DFT results

rock-salt TiN, +1.5% uniaxial strain along [001]; DFT (PBE); DOS within ~0.2 eV of EF 0.433 states/eV per atom; average Fermi velocity 6.896 10⁵ m/s; total energy per atom referenced to zero strain 3.345 meV atom⁻¹; uniaxial stress (+ tensile, − compressive) 7.306 GPa
bcc Fe (Im-3m), -1.2% uniaxial strain along [001]; LAK; DOS within ~0.2 eV of EF 0.589 states/eV per atom; average Fermi velocity 5.176 10⁵ m/s; spin polarization near the Fermi level -64.65 %; highest spin moment of any atom 2.651 μB [measured: unstrained Fe (bcc, Im-3m): ordered moment = 2.2 μB (for Fe, 0 K, neutron diffraction)]